La2ScGaO6 in P21/c, monoclinic by hybrid DFT (HSE06) -> computed direct band gap 6.15 eV, computed band gap with SOC 6.15 eV
CuF2 in Pnnm by hybrid DFT (HSE06) -> computed direct band gap 4.52 eV
Bi3Sb2Br15 in Cmc21 by hybrid DFT (HSE06) -> computed direct band gap 2.95 eV, computed band gap with SOC 2.32 eV
Mg4W3Mo2N10H2 in Cmcm by hybrid DFT (HSE06) -> computed direct band gap 1.71 eV, computed band gap with SOC 1.52 eV
CaIn2Se4 in Cccm, orthorhombic by HSE06+D3 -> computed direct band gap 2.77 eV, computed band gap with SOC 2.39 eV, volumetric mass density 5.32 g/cm3, energy relative to competing phases 18 meV atom⁻¹
BeZn2Si3As6 in Fdd2, orthorhombic by hybrid DFT (HSE06) -> computed direct band gap 1.68 eV
Sr8Bi3SbTe2 in P1, triclinic by hybrid DFT (HSE06) -> computed direct band gap 1.61 eV, computed band gap with SOC 1.18 eV
Y7H2O7F5 in R3, rhombohedral by hybrid DFT (HSE06) -> computed direct band gap 5.29 eV
Tl2OsO5 in Pnma, orthorhombic by hybrid DFT (HSE06) -> computed direct band gap 1.82 eV
zinc-blende CdSe in F-43m by hybrid DFT (HSE06) -> computed direct band gap 1.49 eV, computed band gap with SOC 1.35 eV [lab value: band gap 1.7 eV (zincblende, 300 K)]
RbGa2AlF8 in Cmme, orthorhombic by hybrid DFT (HSE06) -> computed direct band gap 5.45 eV, computed band gap with SOC 5.38 eV
CaLaAlTiO6 in Pc, monoclinic by DFT (r2SCAN) -> computed direct band gap 3.60 eV
Si2O(BO3)2 in P321, trigonal by hybrid DFT (HSE06) -> computed direct band gap 7.64 eV
Na14Cd3Sb4O20 in P-1, triclinic by hybrid DFT (HSE06) -> computed direct band gap 3.30 eV
K2Hf2Se5 in Cmc21, orthorhombic by DFT (r2SCAN) -> computed direct band gap 1.64 eV, computed band gap with SOC 1.62 eV
Zn2SiSe4 in I-4, tetragonal by hybrid DFT (HSE06) -> computed direct band gap 2.82 eV, computed band gap with SOC 2.68 eV
Na2MgHfTe4 in P2/m, monoclinic by hybrid DFT (HSE06) -> computed direct band gap 0.89 eV, computed band gap with SOC 0.58 eV
InAs3O9 in Pna21 by hybrid DFT (HSE06) -> computed direct band gap 4.78 eV, computed band gap with SOC 4.71 eV
SiBrCl in Cmcm, orthorhombic by hybrid DFT (HSE06) -> computed direct band gap 2.61 eV, computed band gap with SOC 2.58 eV
KBaSiTe3 in C2/m by hybrid DFT (HSE06) -> computed direct band gap 2.71 eV, computed band gap with SOC 2.59 eV
NaTlAgMgSbSe4 in R3m, rhombohedral by r2SCAN+rVV10 -> computed direct band gap 0.08 eV
ordered LaW0.5Mo0.5O3 in P21/c, monoclinic by r2SCAN+U -> computed direct band gap 2.35 eV, computed band gap with SOC 2.32 eV
In3GaGeTe4 in Pa-3, cubic by hybrid DFT (HSE06) -> computed direct band gap 1.16 eV
In4Al3N7 in P3, trigonal by r2SCAN+rVV10 -> computed direct band gap 1.67 eV